Simulation summary

With PBEsol, we obtain for a nanosheet of MoSSe (bilayer, 0° twist, Se at the hollow site) (remark: doubtful) an EA of 4.98 eV. With LDA, we obtain for a nanosheet of SnBiSbTe4 (bilayer, parallel stacking, Te above subsurface Te) (remark: doubtful) an EA of 4.61 eV. With r2SCAN, we obtain for a nanosheet of zirconium disulphide (two monolayers stacked with a 180° twist, sulfur above sulfur) an EA of 5.44 eV. Calculations on a nanosheet of indium(II) sulfide with r2SCAN yield an EA of 4.41 eV. Calculations on a nanosheet of tungsten(IV) telluride (double layer, 180° relative rotation, Te facing a hollow of the other layer) with LDA yield an EA of 3.89 eV. With HSE06, we obtain for a nanosheet of BiSbSe2Te (parallel bilayer, Se-on-Se stacking) (remark: doubtful: the result may have an error that comes from the set-up or the analysis) an EA of 4.72 eV. With LDA, we obtain for a nanosheet of PtSSe (bilayer, one layer rotated by 180°, Se directly above S) (remark: doubtful) an EA of 5.62 eV. Calculations on a nanosheet of germanium(II) selenide (parallel bilayer, Ge-on-Ge stacking) with HSE06@PBE (remark: doubtful) yield an EA of 4.23 eV. Calculations on a nanosheet of SnZnTe2 with PBEsol+D3(BJ) (remark: doubtful) yield an EA of 4.67 eV. With HSE06, we obtain for a sheet of MoSe2 (two layers, parallel, Se over Se) an EA of 3.74 eV. With LDA+SOC, we obtain for a sheet of ScSbSe2Te (remark: doubtful) an EA of 4.48 eV. Calculations on a sheet of InGaSe2 (two layers, turned 180°, Se over In) with PBE+D3(BJ) (remark: doubtful) yield an EA of 4.72 eV. With LDA, we obtain for a nanosheet of MoSeTe (bilayer, one layer rotated by 180°, Te directly above Mo) (remark: doubtful) an EA of 4.81 eV. Calculations on a nanosheet of Bi2Se2Te (bilayer, one layer rotated by 180°, Se directly above Te) with PBE+D3(BJ) yield an EA of 4.71 eV. With PBE+D3(BJ), we obtain for a sheet of InGaSSe (two layers, parallel, Se over a hollow) an EA of 4.66 eV. Calculations on a nanosheet of WSeTe (double layer, 180° relative rotation, Te facing a hollow of the other layer) with optB88-vdW (remark: doubtful) yield an EA of 4.80 eV.